DFT results

Formula	Symmetry	Case	Theory	Remark	Result
NpCu2Ge2	I4/mmm	Mn incorporated on the Cu sublattice, 1 in 10	DFT-r2SCAN	-	net magnetic moment of the simulation cell (spin only) 23.34 μB; maximum site-projected spin moment 3.861 μB
L-Mg2NF(001) surface	-	5.0 Å film	DFT-PBEsol	-	EA 2.54 eV
Cd3ZnSTe3	R3m	neutral Cd antisite on the Zn site, 32-atom cell	DFT-HSE06	-	mean outward relaxation of the nearest neighbours around the defect 0.120 Å; largest atomic shift in the host crystal 0.159 Å
Ba3Pt7Ga2	C2/m	-	DFT-PBEsol	doubtful: it relaxed to a cell whose proportions differ from the given one's by over 8%	stiffness matrix element C33 202.5 GPa; stiffness matrix element C44 44.99 GPa; ν (Hill average) 0.316; polycrystalline longitudinal sound velocity 3.763 km/s; polycrystalline transverse sound velocity 1.952 km/s; Debye temperature (elastic) 240.6 K
BaSr3CaZn	I4/mmm	-	DFT (LDA)	-	electronic density of states near the Fermi level (within about 0.4 eV) 1.050 states/eV per atom; enthalpy of mixing ΔH_mix from the P4/mmm end members Ba4CaZn and Sr4CaZn -8.075 meV per atom
YZr2Ga9	P4/mmm	neutral missing Zr atom, 24-atom cell, from the pure elements	DFT (LDA)	doubtful	E_f 2.28 eV
TaNb2AlB8	P6/mmm	S incorporated on the B sublattice (site 2 of 2), 1 in 32	vdW-DF-cx	-	electronic density of states near the Fermi level (within about 0.4 eV) 0.291 states/eV per atom
Al2V2O7	C2/c	neutral missing O atom (site 2 of 4), 44-atom cell	DFT-PBEsol	-	net magnetic moment of the simulation cell (spin only) 10 μB; maximum site-projected spin moment 1.372 μB
SrPtH4	Immm	neutral Cu interstitial, 36-atom cell, from the pure elements	AM05	doubtful: it includes the strain energy of another functional's geometry	E_f 1.29 eV
MoMnFeAl	F-43m	-	DFT-PBEsol	-	minimum optical phonon frequency ω_min at the Γ point (imaginary modes negative) 193.1 cm^-1
In2Al2AsSb3(11-20) surface	P3m1	11.0 Å film	MACE-MPA-0 (machine-learned potential)	-	surface energy γ 0.41 J/m2
TaPt12In3	P4/mmm	-	DFT-HSE06	-	electronic density of states near the Fermi level (within about 0.4 eV) 0.411 states/eV per atom
CaLaCuSSe2	Cmcm	Bi incorporated on the Ca sublattice, 1 in 6	DFT-HSE06	doubtful: it includes the strain energy of another functional's geometry	substitution energy 4.99 eV
MgAu2Ga	P63/mmc	(10-10) surface, 7.6 Å film	DFT-r2SCAN	-	average nearest-neighbour interatomic distance 2.646 Å; vertical distance between the film's topmost and bottommost nuclei 6.065 Å; shortest interatomic distance 2.559 Å
Y3Ir2Pd	Cmmm	neutral missing Ir atom, 24-atom cell	DFT (LDA)	-	electronic density of states near the Fermi level (within about 0.4 eV) 0.509 states/eV per atom
Ti2Pd2In	P4/mbm	-	DFT-PBEsol	without LO-TO splitting	highest Γ-point phonon frequency 272 cm^-1
Y4N2Te3	C2/m	-	DFT-PBEsol	-	volume per atom 25.0 Å³/atom
Sr2Pt3AuAs4	P-4m2	neutral Sr antisite on the Au site, 40-atom cell	OFR2	-	electronic density of states near the Fermi level (within about 0.4 eV) 0.357 states/eV per atom
Ba2Ga7Sn	P-4m2	neutral missing Ga atom (site 3 of 5), 30-atom cell	DFT-r2SCAN	-	electronic density of states near the Fermi level (within about 0.4 eV) 0.296 states/eV per atom
Sr2PdAl(11-20) surface	R3m	4.4 Å film	SG4	doubtful	electronic density of states near the Fermi level (within about 0.2 eV) 0.728 states/eV per atom
Au7In6Sb2	P-3m1	-	DFT-HSE06	-	electronic density of states near the Fermi level (within about 0.4 eV) 0.330 states/eV per atom
LiSeAsS(010) surface	Cm	10.6 Å film	DFT-PBEsol	-	EA 4.25 eV
Pt2PdNi4	R3m	(11-20) surface, 5.3 Å film	DFT-r2SCAN	-	electronic density of states near the Fermi level (within about 0.2 eV) 0.677 states/eV per atom; spin polarization ratio near the Fermi energy -42.91 %; maximum site-projected spin moment 1.272 μB
Pb2CdSnSe4	R-3m	neutral Pb-on-Sn antisite, 32-atom cell, from the pure elements	DFT (LDA)	doubtful: it includes the strain energy of another functional's geometry	E_f -0.25 eV
YbBr2	Pbcn	(001) surface, 10.8 Å film	DFT-HSE06	-	calculated band gap 3.06 eV
Sc4Ni4GaSi3	P2/m	-	PET-OMat-S (machine-learned potential)	-	polycrystalline transverse sound velocity 3.716 km/s; Debye temperature (elastic) 503.4 K
Sc7CBr12	R3	-	DFT-r2SCAN	-	electronic density of states near the Fermi level (within about 0.4 eV) 0.387 states/eV per atom
scheelite-type SrMoO4	I4_1/a	Er incorporated on the Mo sublattice, 1 in 4	TASK	-	net magnetic moment of the simulation cell (spin only) 6 μB; maximum site-projected spin moment 3.099 μB
GeSi7	Pmn21	neutral Si vacancy (site 6 of 7), 32-atom cell	DFT-PBEsol	-	calculated energy gap between occupied and unoccupied states 0.000 eV
Cs4KLiFe2F12	R-3m	Pb incorporated on the Fe sublattice, 1 in 4	DFT-r2SCAN	-	a-axis length 6.394 Å; c 31.50 Å; mean distance between the dopant and its 6 nearest neighbours 2.228 Å; ΔV_atom/V_atom 3.909 %
Sn4SiGe3	Pm	neutral missing Ge atom (next to 1 Si and 3 Sn), 32-atom cell	DFT-HSE06	-	calculated energy gap between occupied and unoccupied states 0.000 eV
Li4Tl2Al2Se3S5	P1	-	DFT-HSE06	doubtful: it includes the strain energy of another functional's geometry	enthalpy of mixing ΔH_mix from the I-4 end members Li2TlAlSe4 and Li2TlAlS4 4.410 meV per atom